Calculated properties

ScAl2Si2 (space group P-3m1), (0001) surface, 12.3 Å film by HSE06 (remark: doubtful) → density of states within about 0.2 eV of the Fermi energy 0.357 states/eV per atom
tetragonal Co2IrHf2 (space group P4/mbm), (101) face, 9.1 Å slab by LDA (remark: doubtful) → density of states within about 0.2 eV of the Fermi energy 0.886 states/eV per atom
orthorhombic RhTaSi (space group Pnma), (100) face, 9.5 Å slab by BEEF-vdW → density of states within about 0.2 eV of the Fermi energy 0.423 states/eV per atom
YbZnPb, (10-10) film, about 8 Å thick, with Li for the outermost Zn by PBEsol (remark: doubtful) → density of states within about 0.2 eV of the Fermi energy 2.849 states/eV per atom
monoclinic Co4Fe5Ge (space group C2/m) by r2SCAN (remark: doubtful: two programs disagree under PBEsol) → density of states within about 0.2 eV of the Fermi energy 0.292 states/eV per atom
ScNi2B2C (space group I4/mmm) by HSE06 → density of states within about 0.2 eV of the Fermi energy 0.432 states/eV per atom
monoclinic Fe3Mn2 (space group C2/m), (100) face, 11.5 Å slab by PBEsol → density of states within about 0.2 eV of the Fermi energy 1.199 states/eV per atom, spin polarization near the Fermi level 39.47 %
tetragonal ordered Hf0.5Zr1.5Pd (space group P4mm), (110) face, 7.0 Å slab by PBEsol → density of states within about 0.2 eV of the Fermi energy 1.333 states/eV per atom
rhombohedral ZrScP2 (space group R-3m) by PBEsol → density of states within about 0.2 eV of the Fermi energy 0.381 states/eV per atom, ⟨v_F⟩ 6.263 10⁵ m/s, shear modulus (VRH average) 75.91 GPa, E_VRH 189.2 GPa, single-crystal elastic constant C11 222.1 GPa, single-crystal elastic constant C12 62.39 GPa
tetragonal CuLa3 (space group P4/mmm), (110) face, 7.7 Å slab by optB88-vdW (remark: doubtful) → density of states within about 0.2 eV of the Fermi energy 1.442 states/eV per atom
hexagonal In2Ca (space group P63/mmc) by r2SCAN → density of states within about 0.2 eV of the Fermi energy 0.124 states/eV per atom
PtNi5 (space group P-3m1), (10-10) surface, 4.4 Å film by PBEsol → density of states within about 0.2 eV of the Fermi energy 1.843 states/eV per atom, spin polarization near the Fermi level -74.35 %, maximum atom-resolved spin moment 0.814 μ_B